thortveitite-type Sc₂Ge₂O₇
functional: r2SCAN
density ρ: 4.20 g/cm3
ΔE vs. competing phases: 11 meV/atom
cohesive energy (E_coh): 6.01 eV/atom

hexagonal CaGe₃O₄ (space group P-62c)
functional: r2SCAN
shear modulus: 25 GPa
Young's modulus of elasticity: 66 GPa

orthorhombic LaSb₃O₉ (space group Cmcm)
functional: r2SCAN
depth of the in-gap state of the self-trapped hole: 1.56 eV
EST (hole): 0.431 eV

CdAl4O7 (space group C2/c), (100) surface
functional: r2SCAN
non-dissociative H₂ adsorption energy with the r2SCAN functional: -0.14 eV

K2BaSnTe4 (space group I-42m)
functional: HSE06
theoretical Eg: 1.55 eV

trigonal FeTa₂S₆ (space group P-31m), (0001) facet
functional: r2SCAN+rVV10
work function Φ: 5.65 eV

TaW2 (space group Fmmm)
functional: r2SCAN
cell volume per atom: 16.5 Å3/atom

orthorhombic Pb₂TiO₄ (space group Pnma)
functional: r2SCAN+rVV10
theoretical Eg: 2.76 eV

monoclinic Ag₂Ga₂Te₃S (space group C2), Zn_Ga
functional: the study of a defect (r2SCAN+rVV10, against HSE06's band edges)
mid-gap defect formation energy in the most favourable chemical-potential limit: 0.51 eV

ZnAlSbTe (space group R3m), (11-20) surface, against: water
functional: HSE06, as a correction to r2SCAN+rVV10
ionization potential from the HSE06 hybrid functional: 5.20 eV
EA (HSE06): 3.24 eV

trigonal Pr₂CuGa₃ (space group P3m1)
functional: PBEsol
cell volume per atom: 21.3 Å3/atom

FeAl (space group P4/mmm), (101) surface
functional: RPBE
Ead of O using RPBE: -0.729 eV